compound	symmetry	case	theory	remark	substitution energy [eV]
cubic magnesium peroxide	-	As_Mg, 1 in 16	rev-vdW-DF2	doubtful: it includes the strain energy of another functional's geometry	6.6
TiTaSn4	I4/mcm	vanadium on the Ta site, 1 in 4	HSE06	-	0.0
ZrCo2BSi	I4mm	Ga_B, 1 in 5	r2SCAN	-	1.1
NaCa3RuO6	R-3c	Mn_Ru, 1 in 4	HSE06	not the ground state; doubtful: it includes the strain energy of another functional's geometry	0.0